{"compound": "bare cubic TaN(100), distorted", "system": "surface Ta atom (bonded to H and 5 N; 0.7 Å below the adsorbate-free surface's top heavy atom) beside intact adsorbed SiHMe3, coverage 0.65 per nm²", "method": "r2SCAN ΔSCF on r2SCAN+rVV10 geometries", "remark": "its lab check passed, but had no case like this; the thin slab distorts; the surface is metastable, as it has a lower form; the slab is probably too thin, so it may be 0.4 eV off; at best metastable, as a reacted form is lower", "Ta 4f7/2 binding energy shift relative to the substrate peak [eV]": -0.10, "initial-state component of the Ta 4f7/2 binding energy shift with respect to the substrate line [eV]": -0.21, "final-state component of the Ta 4f7/2 CLS (referenced to the substrate line) [eV]": 0.11}
{"compound": "a-Ta2O5 with OH coverage of 4.7 nm⁻²", "system": "Ta atom (in C8H19N2Ta; bonded to 2 N, and to 2 O of the surface) of the adsorbed product of the step O-H* + O-Ta(NtBu)(NEt2)2* → (O)2Ta(NtBu)(NEt2)* + HNEt2 (earlier: Ta(NtBu)(NEt2)3 binds at O-H and loses NEt2 as HNEt2), adsorbed at a surface density of 0.79 × 10¹⁴ per cm²", "method": "PBEsol ΔSCF on r2SCAN+rVV10 geometries", "remark": "its lab check passed, but had no case like this; one small patch, and a learned potential made the glass; the surface is metastable, as it has a lower form; the product may have lower forms; less sure for a transition metal in a compound", "Ta 4f7/2 binding energy shift relative to the substrate peak [eV]": -1.92}